DFT results

HISS predicts that Ca on Ga's site with added H near the interface of Al2O3 on GaN(0001) (3.3 Å into the GaN from interface 1, the Ga face, (0001), of GaN against Al2O3) (remark: one site in one model; not checked against measurements) has a binding energy (positive if bound) relative to a free H atom (charge +1 before and after) of 3.30 eV and a binding energy (positive if bound) relative to a free H atom (Fermi level at the VBM of GaN) of 4.23 eV.

HSE06 hybrid DFT predicts that V_N + H near the Si$_{3}$N$_{4}$/Si(001) interface (0.3 Å into the amorphous Si3N4 from interface 1) (remark: one site in one model; the defect moves or rebonds away from this site; includes a wider rearrangement of the stack; its depth differs with its charge; not checked against measurements) has a binding energy (positive if bound) relative to a free H atom (Fermi level at the CBM of Si) of 1.77 eV.